formula & space group & theory & G-modulus [GPa] & elastic modulus [GPa] & Poisson ratio & theoretical density [g/cm³] & incompressibility K [GPa] & A^U & experimental value \\
\hline
BaAg2SiSeS3 & P1 & r2SCAN & 17.9 & 47.1 & 0.31 & 4.81 & 38.6 & 0.76 & - \\
tungsten oxytetrachloride & I4 & r²SCAN+rVV10 & 11.1 & 27.0 & 0.22 & 4.09 & 13.7 & 2.6 & density 3.95 g/cm³ (tetragonal) \\